TlCr3Se5 (space group P-1), Ni substituting for Cr (site 3 of 4), 1 in 12 / DFT-PBEsol (remark: doubtful) / density of states within about 0.4 eV of the Fermi level 0.353 states/eV per atom / spin polarisation near the Fermi level 55.98 % / net spin moment of the cell 30.26 μB / largest spin moment on one atom 2.830 μB
FeCoAs4 (space group P2/m), neutral Vac(Co), 24-atom cell, μi = μi(pure element) / SevenNet-l3i5 (machine-learned potential) / defect formation energy 1.60 eV
LaSeCl (space group Pnma), neutral Cl(i), 24-atom cell, μi = μi(pure element) / DFT-HSE06 (remark: doubtful: it includes the strain energy of another functional's geometry) / defect formation energy 2.17 eV
Y3PSe2 (space group P-3m1), (11-20) surface, 8.0 Å film / rMS-RPBEl (remark: doubtful: it includes the strain energy of another functional's geometry) / surface energy 1.03 J/m2